DFT results

crystal; symmetry; system; method; result
TaSc2CuN4; Cm, monoclinic; -; r2SCAN meta-GGA; "volumetric mass density 7.05 g cm⁻³; energy relative to competing phases 129 meV per atom; cohesive energy (E_coh) 6.27 eV per atom"
AlGa2InO6; P2_1/m, monoclinic; -; r2SCAN meta-GGA; E_form -2.31 eV per atom
Y2SrS2F4; I4/mmm, tetragonal; -; r2SCAN meta-GGA; volume per atom 16.1 Å3/atom
ScLiTe2; P-3m1, trigonal; -; HSE06 hybrid DFT; "calculated minimum vertical gap between the valence and conduction bands 2.06 eV; bandgap calculated with spin–orbit coupling (SOC) 0.85 eV"
GaNi2SiS4; I-4, tetragonal; -; r2SCAN+rVV10; "volumetric mass density 4.24 g cm⁻³; energy relative to competing phases 173 meV per atom; cohesive energy (E_coh) 4.25 eV per atom; N(E_F) 0.14 per eV per atom"
Co2MnAs; I-4, tetragonal; -; r2SCAN meta-GGA; E_form -0.07 eV per atom
PdNiO3; C2/m, monoclinic; -; r2SCAN+U; volumetric mass density 6.30 g cm⁻³
SnGaSb(11-21) slab; P6_3mc, hexagonal; -; r2SCAN+rVV10; E_surf 0.63 J m-2
IrCd3O6; R-3c, rhombohedral; -; HSE06 hybrid DFT; calculated minimum vertical gap between the valence and conduction bands 1.83 eV
SnMgTl2Te4; C2/c, monoclinic; -; G0W0 with spin-orbit coupling; calculated energy gap 0.85 eV
MoMnC; Pna21; double counting: fixed, bands: pbesol, kelvin: 600; PBEsol+DMFT at 600 K with a fixed double counting; magnetic-ion contribution to the states at the poorer edge of the DMFT gap (0 if there is no gap or a wide band sets it) 0.00 %
PtZr2Sb4; P2_1/m, monoclinic; -; r2SCAN+rVV10; E_form -0.67 eV per atom